Calculated properties

r2SCAN predicts that Mn2FeAl3 (C2/m) has a B0 of 110 GPa.
the study of adsorption in HSE06+D4 (starting from r2SCAN's structures) predicts that the (0001) face of La₂ZnPdO₆ (No. 148) has an adsorption energy ΔE_H calculated with HSE06+D4 of -1.342 eV.
r2SCAN predicts that HoCu₄Cd (No. 216) has a calculated density of 9.78 g/cc, an energy relative to competing phases of -60 meV per atom and a Fermi-level density of states of 0.43 per eV per atom.
r2SCAN+rVV10 predicts that Sr3Ga2P4 (C2/c) has a shear modulus μ of 33 GPa and a modulus of elasticity of 82 GPa.
r2SCAN+U predicts that BaV₈O₂₁ (No. 2) has a net spin moment of 0.00 μB per atom.
r2SCAN predicts that a neutral vacant O site in CuMg₄O₅ (No. 139) (oxygen-rich environment) has a formation energy of 2.49 eV.
r2SCAN+rVV10 predicts that a neutral Ge vacancy in Hg2GeTe4 (I-4) (Ge-rich) has a formation energy of 1.85 eV.
r2SCAN+rVV10 predicts that BaMg₂Pt (No. 63) has a calculated density of 6.00 g/cc, an energy relative to competing phases of -19 meV per atom, a crystal binding energy relative to isolated atoms of 3.59 eV per atom and a Fermi-level density of states of 0.55 per eV per atom.